Calculated properties

Compound	Symmetry	Case	Method	Remark	Largest spin moment on one atom [μB]
delafossite CuAlO2	R-3m	W substituting for Al, 1 in 13	r²SCAN	doubtful: two programs disagree under PBEsol	1.611